Calculated properties

A Co-on-Ge substitution in tetragonal germanium(IV) oxide (charge -2, spin 3/2, about D2h symmetry, nucleus: Co with 6 O at 2.01 Å, part of the defect and with the most spin) was studied in HSE06 (remark: not checked against measurements), where its CQ(⁵⁹Co) equals -139 MHz and its EFG asymmetry parameter η equals 0.24.

Within r²SCAN on HSE06 geometries, Co on Ti's site in rutile TiO2 (P42/mnm) (charge -1, spin 2, about D2h symmetry, nucleus: Co with 6 O at 1.97 to 2.01 Å, part of the defect and with the most spin) (remark: not checked against measurements; the ground state is unsure) is found to have a CQ(⁵⁹Co) of 189 MHz.